Computed values

At the r2SCAN level, PtPdSi (P4/nmm, no. 129) shows a lattice constant a of 3.742 Å, a lattice constant c of 6.235 Å, a density of 12.54 g/cm³, a mean distance to the nearest neighbour of 2.351 Å and a mean distance from Pd to its 12 nearest neighbours of 2.701 Å.

At the PBEsol level, Sc3As2 (R-3m, no. 166) shows a density of states within about 0.2 eV of the Fermi level of 0.842 states/eV per atom.

At the r2SCAN level, LaYMo2N6 (Pm, no. 6) shows a static permittivity of 24.

According to r2SCAN, Ba2SrCu3O6 (C2/m) (+0.8% biaxial strain in the (100) plane) has a volume of 15 Å³/atom.

At the PBEsol level, Ca2Ge2TeSe3 (Pm) shows a mean electron mass of 0.20 m_e.

At the r2SCAN level, SnGeMnTe4 (Cm, no. 8) shows an energy of formation of -0.2 eV/atom.

At the rVV10 level, CoNi2Ga (P4/mmm) (-3% uniaxial strain along [001]) shows a net moment of 0.5 μB/atom.

At the HSE06 level, Hf2VMo2 (R-3m, no. 166) (remark: without LO-TO splitting) shows a top optical phonon of 229 cm-1.

According to r²SCAN+SOC, Hg5ZnS2Te4 (P3m1, no. 156) has a volume of 31 Å³/atom.

At the optB88-vdW level, HfWTi2Si4 (Pmm2, no. 25) shows a density of states within about 0.2 eV of the Fermi level of 0.581 states/eV per atom.

At the r2SCAN level, Cd2SeS (P3m1, no. 156) shows a highest zone-centre vibration of the computed cell of 270.3 cm⁻¹.

At the PBEsol level, V2Pd3 (I4/mmm, no. 139) (remark: without LO-TO splitting) shows a top optical phonon of 284 cm-1.